DFT results

BiSbTe2Se, two-dimensional (2D) nanosheet; PBEsol; electron effective mass: 0.10 m_0
hexagonal Ba3Mg3In2Ga (P-62m); HSE06; theoretical energy gap: 0.00 eV